Calculated properties

At the EAM (force field) level, AgCu8 (space group P-31m) (remark: without LO-TO splitting) shows a top zone-centre optical mode of 224 1/cm. According to DFT (PBEsol), Ge2SnTiO6 (space group Fm-3m) (remark: without LO-TO splitting) has a top zone-centre optical mode of 879 1/cm. At the PET-OMAD-S (machine-learned potential) level, intermetallic TiTa2W4 (space group #12) (remark: without LO-TO splitting) shows a top zone-centre optical mode of 249 1/cm. According to SevenNet-0 (machine-learned potential), intermetallic Au2In3Sn2 (space group #107) (remark: without LO-TO splitting) has a top zone-centre optical mode of 103 1/cm.